DFT results

the vacancy left by removing one Ru atom from the hcp Ru(11$\bar{2}$0) surface (bulk-truncated surface) was studied in PBEsol (remark: not checked against measurements; uses lower magnetic states in which it wasn't relaxed; this ideal face wouldn't be stable in equilibrium), where its energy of formation, E$_f$, measured from the bulk equals 0.26 eV. the C(CH$_3$)CH$_2$CHCHCHCH ring adsorbed on Mo(110) was studied in optB88-vdW//rev-vdW-DF2 (remark: the same calculation in rev-vdW-DF2 missed its lab check), where its ΔE$_f$ [CH$_4$(g)/H$_2$(g) reference] equals 4.69 eV. fluorine substituting for oxygen in amorphous InGaZnO$_4$ generated with a cooling rate of 3 K/ps (average over sites, Fermi energy at the conduction band bottom, with respect to ½F$_2$ and ½O$_2$) was studied in DD-PBE0 (remark: a learned potential made the glass; not checked against measurements; some sites trap no further electrons), where its formation energy in charge state +1 equals -0.33 eV. CH$_2$CH on CH$_3$C/Rh(111) at a precoverage of 6.0 CH$_3$C/nm² (1.01 nm² surface supercell) was studied in rev-vdW-DF2 (remark: this method missed its lab check on clean surfaces), where its ΔE$_f$ [CH$_4$(g)/H$_2$(g) reference] equals 1.85 eV and its ΔE$_{ads}$ relative to the clean surface (positive = weaker adsorption) equals 0.31 eV. Within optB88-vdW//rev-vdW-DF2, OH/Ir(111) (remark: the same calculation in rev-vdW-DF2 missed its lab check) is found to have a ΔE$_f$ [H$_2$O(g)/H$_2$(g) reference] of 0.18 eV.